Calculated properties

Calculations on the process e⁻ + Ru(C2H4)(CO) → Ru(C2H4)⁻ + CO (DEA, gas phase) with PBE0-D3(BJ)//ωB97X-D3(BJ) (remark: not checked against measurements; a ground state's spin is unsure) yield a thermochemical threshold energy at 0 K of 1.61 eV.
With r2SCAN-D4//ωB97X-D3(BJ), we obtain for the gas-phase dissociative ionization e⁻ + Ti(NMe2)2(OH) → Ti(NMe2)2 + OH⁺ + 2 e⁻ (remark: not checked against measurements) a thermochemical threshold energy at 0 K of 18.17 eV.
Calculations on the gas-phase dissociative ionization e⁻ + 2-C4F8 → CF3CFCFCF2 + F⁺ + 2 e⁻ (parent molecule: (E)-octafluoro-2-butene) with r2SCAN-D4//ωB97X-D3(BJ) yield a thermochemical threshold energy at 0 K of 22.15 eV.
With B2GP-PLYP-D3(BJ)//ωB97X-D3(BJ), we obtain for the gas-phase dissociative ionization e⁻ + RuCp2 → RuCp + Cp⁺ + 2 e⁻ (remark: not checked against measurements) a thermochemical threshold energy at 0 K of 14.48 eV.
Calculations on the gas-phase dissociative ionization e⁻ + Ru(C2Me2)(CO)4 → Ru(CO)4⁺ + MeC≡CMe + 2 e⁻ (C2Me2: 2-butyne) with PBE0-D3(BJ)//ωB97X-D3(BJ) (remark: not checked against measurements) yield a thermochemical threshold energy at 0 K of 8.58 eV.
Calculations on the gas-phase dissociative electron attachment e⁻ + AsMe → As + CH3⁻ with B2GP-PLYP-D3(BJ)//ωB97X-D3(BJ) (remark: not checked against measurements) yield a thermochemical threshold energy at 0 K of 2.36 eV.
Calculations on the SnCl + Br⁻ channel of DEA to gaseous SnClBr with B2GP-PLYP-D3(BJ)//ωB97X-D3(BJ) (remark: not checked against measurements) yield a thermochemical threshold energy at 0 K of 0.16 eV.
With ωB97M-V//ωB97X-D3(BJ), we obtain for the gas-phase dissociative ionization e⁻ + FeCl2(CO)3 → FeCl(CO)3⁺ + Cl + 2 e⁻ (remark: not checked against measurements; a ground state's spin is unsure) a thermochemical threshold energy at 0 K of 10.54 eV.
With B2GP-PLYP-D3(BJ)//ωB97X-D3(BJ), we obtain for the VF4 + F⁻ channel of DEA to gaseous VF5 (remark: not checked against measurements; a structure keeps a stray imaginary mode) a thermochemical threshold energy at 0 K of -0.50 eV.
With CCSD(T)//ωB97X-D3(BJ), we obtain for the gas-phase dissociative ionization e⁻ + PhNHMe → C7H8N⁺ (SMILES C[N]c1ccccc1) + H + 2 e⁻ (parent molecule: N-methylaniline) a thermochemical threshold energy at 0 K of 11.41 eV.
Calculations on the gas-phase dissociative electron attachment e⁻ + Si(NMe2)3(OiPr) → Si(NMe2)3 + OiPr⁻ with B2GP-PLYP-D3(BJ)//ωB97X-D3(BJ) (remark: not checked against measurements) yield a thermochemical threshold energy at 0 K of 3.51 eV.
With ωB97M-V//ωB97X-D3(BJ), we obtain for the CFClI⁻ + I dissociation channel of electron attachment to an isolated CFClI2 molecule (remark: not checked against measurements) a thermochemical threshold energy at 0 K of -0.52 eV.
Calculations on the gas-phase dissociative ionization e⁻ + PO(OMe)2 → P(OMe)2⁺ + O + 2 e⁻ with PBE0-D3(BJ)//ωB97X-D3(BJ) (remark: not checked against measurements) yield a thermochemical threshold energy at 0 K of 11.90 eV.
With PBE0-D3(BJ)//ωB97X-D3(BJ), we obtain for the gas-phase dissociative ionization e⁻ + ZnEtF → ZnEt + F⁺ + 2 e⁻ (remark: not checked against measurements) a thermochemical threshold energy at 0 K of 22.74 eV.
Calculations on the gas-phase ion-pair formation e⁻ + GaH2(OiPr) → GaH2⁻ + OiPr⁺ (rearranged) + e⁻ with PBE0-D3(BJ)//ωB97X-D3(BJ) (remark: not checked against measurements) yield a thermochemical threshold energy at 0 K of 8.42 eV.
Calculations on e + SnClI3 → I + SnClI2+ + 2e (dissociative ionization, gas phase) with r2SCAN-D4//ωB97X-D3(BJ) (remark: not checked against measurements) yield a thermochemical threshold energy at 0 K of 10.26 eV.